formula, symmetry, functional, remark, result
monoclinic P2 Rb3 S8 Sm1, #4, HSE, 4f levels left out, "computed smallest direct band-gap energy Eg,dir 3.15 eV"
tetragonal Ge4 Hf1 La2 Pt3, #115, r²SCAN, -, 5d orbital population per Pt atom (occupied states) 8.9; centre of gravity of the occupied Pt 5d states with respect to the Fermi energy -3.85 eV; 4s orbital population per Ge atom (occupied states) 1.4; centre of gravity of the occupied Ge 4s states with respect to the Fermi energy -8.95 eV; 4p orbital population per Ge atom (occupied states) 2.9; centre of gravity of the occupied Ge 4p states with respect to the Fermi energy -3.34 eV
Zr4CuZn, P4/mmm, r²SCAN, -, reflectance trough wavelength 520 nm; dip reflectance 55 %
triclinic C8H16CuN4O2, #2, r²SCAN+rVV10, -, volume 8.5 Å³ per atom
orthorhombic As2 Ca1 Pd1, #63, r²SCAN, -, computed band gap Eg 0.00 eV
orthorhombic Ga2 Pd1 Sc1, #62, r²SCAN, -, imaginary part of the interband dielectric function at 0.5 eV 39; imaginary part of the interband dielectric function at 0.75 eV 33; imaginary part of the interband dielectric function at 1 eV 30; imaginary part of the interband dielectric function at 1.25 eV 24; imaginary part of the interband dielectric function at 1.5 eV 22; imaginary part of the interband dielectric function at 2 eV 26
tetragonal dysprosium chromate(V), #98, HSE, 4f levels left out, computed band gap Eg 1.99 eV
Ni4PdAlP, P4/mmm, r²SCAN, -, ΔEf -0.57 eV atom⁻¹